DFT results

| Crystal | Space group | Case | Theory | Remark | Result |
|---|---|---|---|---|---|
| Zn/W co-doped tetragonal ZrO₂ (P42/nmc) with 3.12% Zn and 3.12% W on the cation sites | - | 0 GPa, Zr₃₀ZnWO₆₄ quasirandom supercell, single configuration | r²SCAN+rVV10 | - | average QTAIM atomic charge of Zn 1.40 e |
| non-crystalline Zr₂Al₂O₇ | - | one Ar atom, most stable location in one simulation box, center-to-nearest-atom distance in undisturbed glass: 2.15 Å, shortest contact: Ar···O 2.60 Å | r²SCAN on r²SCAN+rVV10 geometries | not checked against measurements; a learned potential made the glass | solution energy E_sol (gas-phase reference, negative = bound) 1.56 eV |
| reaction MoHCp(CO)3* → MoCp(CO)3* + H* on Mo(110) precovered with 11.4 O per nm² | - | slab area 1.75 × 10⁻¹⁴ cm² per cell | harmonic transition-state theory on r²SCAN+rVV10//rev-vdW-DF2 | the same calculation in rev-vdW-DF2 missed its lab check on clean surfaces' barriers; a bond is so stretched that an adsorbate may be little more than its pieces; it may split as it lands; the layer has a lower arrangement that the search missed; may be too fast, as any rise to the separated fragments isn't counted | log10 k_fwd (s⁻¹) at 200 °C 5.9; log10 k_fwd (s⁻¹) at 300 °C 7.2; log10 k_fwd (s⁻¹) at 400 °C 8.0 |
| amorphous Ga-Zn oxide (Ga:Zn = 1:1) | - | O vacancy holding one H (charge 0; as H on metal; the missing O was bonded to 1 Ga and 3 Zn; nearest metals Zn at 1.8 Å, Ga at 1.9 Å, Zn at 1.9 Å, Zn at 2.0 Å and Zn at 3.7 Å) | HSE06 on r²SCAN geometries | not checked against measurements; a learned potential made the glass; it may ionize in a larger cell; this form is never the stable one in HSE06 | square root of the second central moment of the full EPR spectrum due to In, Ga and H hyperfine interactions 3.9 mT; overall ESR hyperfine broadening from In, Ga and H nuclei (standard deviation σ, single dominant nucleus excluded) 2.7 mT; spin participation ratio (as a fraction of a cell of about 160 atoms) 0.040 |
| aqueous oxidation of the Si-H bond of Si-H on the dimer of a nine-atom cage cut from Si(100) and capped with H (a cluster model of silicon) by peracetic acid with HF | - | 3 extra explicit H2O, preassociated etchant at 1 mol/L, concerted oxidation | LC-ωPBE-D3(BJ)/SMD//B3LYP-D4 | this method missed its lab check | maximum Gibbs energy rise from the reactants or any minimum to a later transition state at 25 °C 149.3 kJ mol⁻¹; log10 of the per-bond transition state theory rate in s⁻¹ at 25 °C with 1 M preformed etchant complex -13.4 |
| monoclinic HfO2 | P21/c | Ca on Hf's site next to interstitial F, net spin 1 μB at charge -2 and 0 μB at charge -3, in a metastable form at charge -2 | r2SCAN | one charge is never the lowest (negative U); such energies were too low in their lab check | photon energy of vertical emission on electron capture at charge -2, if radiative 1.83 eV |
| rutile GeO₂ (P42/mnm) containing 2.2×10²¹ cm⁻³ substitutional Ta on Ge sites (6.25% site fraction) | - | neutral dopants in a periodic supercell, undoped r2SCAN lattice parameters, without SOC | HSE06 on r²SCAN geometries | not checked against measurements | ΔE_VBM (doped minus undoped, host cores aligned) -0.024 eV; spectral weight retained by the valence band edge 99 %; atom-projected weight of Ta at the valence band edge E_V 0.1 %; VBM exchange splitting ΔE_ex (minority − majority) -0.004 eV; conduction-band shift ΔE_c relative to the undoped crystal, aligned at the host cores 0.281 eV; spectral weight retained by the conduction band edge 91 % |
| Si (elemental silicon) | - | Bi_Si-Te_Si associate, spin state with total moment 0 μB for defect charge +1 and 1 μB for defect charge 0 | DD-r²SCAN | it has rearranged away from the named sites | (+/0) donor level above the valence band 0.99 eV; (+/0) donor level below the conduction band 0.16 eV |
| an antiparallel bilayer of MgCl2 on GaS in AbbA CbA stacking | - | sites lettered from the bottom, anions in capitals, strained to a common lattice | r²SCAN+rVV10 | not checked against measurements | stacking energy relative to AbbA BaC 1.51 meV per unit cell; perpendicular distance between facing atomic planes of neighbouring layers 3.174 angstrom; potential step (top vacuum minus bottom vacuum) 103.5 mV; interlayer shear frequency ω_S in the rigid-layer model 18.0 cm^-1; rigid-layer LBM frequency 35.9 cm^-1; sheet density of electrons donated by the lower layer to the upper layer -2.58 ×10¹² cm⁻² |
| clean (100) surface of MgO | - | one impact of a neutral 15 eV Ar atom, incident along the normal, aimed at a point 0.1 Å from the middle of the widest gap between the top atoms, on a line that passes 1.40 Å from O at the top and 1.45 Å from Mg at the top, slab at 0 K, at the moment of the greatest force on the projectile | r²SCAN molecular dynamics | one trajectory, not a mean | force on the incident particle 16.9 eV/Å; distance between the projectile and the nearest Mg atom 1.92 angstrom; signed depth of the projectile from the uppermost host atom (positive downward) -1.09 angstrom |
| substitutional Co–Te vacancy complex, with Co at the Mo site, in freestanding monolayer 2H-MoTe₂ | - | - | HSE06 | such values missed their lab check | (2+/+) double donor level above the valence band -0.17 eV; (2+/+) double donor level below the conduction band 1.74 eV; ε(+2/+1) vs. vacuum -5.39 eV; (+/0) donor level above the valence band 0.23 eV; (+/0) donor level below the conduction band 1.34 eV; ε(+1/0) vs. vacuum -4.98 eV |
| AlN (aluminium nitride) | - | Cr_Al center, charge 0, spin 3/2, about Cs symmetry, nucleus: N with 3 Al at 1.89 Å and 1 Cr at 1.97 Å, 1.97 Å from the atom with the most spin | r²SCAN on HSE06 geometries | - | ¹⁴N nuclear quadrupole coupling constant 0.76 MHz; integrated spin magnetization in the atom's Voronoi volume 0.022 electrons |